First-principles data

Crystal & Space group & Theory & Remark & Bulk over shear modulus & Longitudinal sound speed [km/s] & Transverse sound speed [km/s] & Mean sound speed [km/s] & Debye temperature [K] & Minimum lattice thermal conductivity [W/(m K)] \\
\hline
tetragonal Ti2Ni9In & P4/mmm, No. 123 & r²SCAN & metallic, and in good metals electrons carry most of the heat & 2.14 & 6.10 & 3.28 & 3.66 & 479 & 1.4 \\
monoclinic Cu2GaS3 & Cc, No. 9 & r²SCAN & metallic, and in good metals electrons carry most of the heat & 2.71 & 5.37 & 2.67 & 3.00 & 339 & 0.86 \\
cubic Ru2CrSb & Fm-3m, No. 225 & r²SCAN & metallic, and in good metals electrons carry most of the heat & 2.19 & 5.76 & 3.07 & 3.43 & 415 & 1.1 \\
AuPSe & Pca21 & r2SCAN+rVV10 & - & 2.04 & 3.18 & 1.73 & 1.93 & 205 & 0.47 \\
antiperovskite Pr3AlC & Pm-3m & r²SCAN & metallic, and in good metals electrons carry most of the heat & 1.44 & 4.71 & 2.83 & 3.13 & 309 & 0.64 \\
YAgW2O8 & C2/m & r²SCAN & - & 2.74 & 4.75 & 2.35 & 2.64 & 337 & 0.97 \\
orthorhombic Mn2TeSe2 & Immm, No. 71 & r²SCAN & metallic, and in good metals electrons carry most of the heat & 2.04 & 3.56 & 1.94 & 2.16 & 224 & 0.50 \\
monoclinic KCd4V3O12 & Cc, No. 9 & r²SCAN & - & 3.98 & 5.00 & 2.17 & 2.45 & 303 & 0.90 \\
CoZnIn & Pmmm & r²SCAN & metallic, and in good metals electrons carry most of the heat & 1.72 & 4.62 & 2.64 & 2.93 & 340 & 0.83 \\
tetragonal Zr3NiRu2 & P4/mmm, No. 123 & r²SCAN & metallic, and in good metals electrons carry most of the heat & 2.37 & 5.56 & 2.89 & 3.23 & 374 & 0.95 \\
cubic SrCr3Ti4O12 & Im-3, No. 204 & r2SCAN+U & - & 1.83 & 8.76 & 4.93 & 5.48 & 743 & 2.1 \\
trigonal TiMo3Fe8 & P3m1, No. 156 & r²SCAN & metallic, and in good metals electrons carry most of the heat & 1.76 & 6.23 & 3.55 & 3.94 & 498 & 1.3 \\